Crystal & Symmetry & Functional & Remark & Formation energy [eV/atom] \\
\hline
Ag2Pt2AlGa & #6 & MS-B86bl & doubtful: it includes the strain energy of another functional's geometry & -0.44 \\
Sr3HfFe2O9 & P-3m1 & PBEsol & - & -2.47 \\
Ga5AlN5As & #143 & PET-OMat-S (machine-learned potential) & - & -0.48 \\
vacancy-ordered double perovskite Cs2TeCl6 & #225 & optB88-vdW & doubtful: it includes the strain energy of another functional's geometry & -1.58 \\
SrZn2F6 & #162 & PET-MAD-S 1.6 (machine-learned potential) & - & -3.16 \\
Na2Li2MgZnTe4 & #8 & LDA & doubtful: it includes the strain energy of another functional's geometry & -0.84 \\
Ba2Cu2Cd2S5 & #12 & optB88-vdW & doubtful: it includes the strain energy of another functional's geometry & -1.23 \\
Zr4I4Br3Cl & P1 & LDA & doubtful: it includes the strain energy of another functional's geometry & -1.51 \\